DFT results

At the rVV10 level, WSnS4 in P-6m2 shows a volume of 20.8 Å³/atom.